When C3H5N9 (P-1) (+3% biaxial strain in the (001) plane) is calculated with HSE06+D3, the calculated E$_{g}$ (direct) is 4.839 eV, the total energy per atom referenced to zero strain is 1.570 meV/atom and the average in-plane stress (tensile positive) is 0.947 GPa.

We ran TASK on tetragonal BaSe$_{2}$S (P$\bar{4}$2$_{1}$m, tetragonal) and found that its calculated E$_{g}$ (direct) is 1.851 eV.

When triclinic C$_{10}$H$_{12}$N$_{4}$O$_{5}$Te (P1, triclinic) is calculated with mBJ, the calculated E$_{g}$ (direct) is 3.686 eV.

When Zr2NiS4 (Cm) (-4.5% uniaxial strain along [010]) is calculated with GFN1-xTB (tight binding) (remark: doubtful: it relaxed to a cell whose proportions differ from the given one's by over 8%), the calculated E$_{g}$ (direct) is 0.315 eV.

We ran r2SCAN+D3(BJ)-ATM on triclinic C$_{4}$H$_{6}$N$_{2}$S$_{4}$ (P$\bar{1}$, triclinic) (at a pressure of 1 GPa) and found that its calculated E$_{g}$ (direct) is 1.235 eV.

When tetragonal calcium zirconium trioxide (CaZrO$_{3}$) (I4/mcm, tetragonal) (cell parameters taken from SrZrO$_{3}$) is calculated with BLYP, the calculated E$_{g}$ (direct) is 3.534 eV.

We ran B1WC on monoclinic Na$_{4}$Y$_{2}$ScInTe$_{8}$ (C2/m, monoclinic) and found that its calculated E$_{g}$ (direct) is 0.244 eV.

We ran PBEsol on tetragonal LaNbS$_{4}$ (I4$_{1}$/a, tetragonal) (cell parameters taken from LaVS$_{4}$) and found that its calculated E$_{g}$ (direct) is 1.221 eV.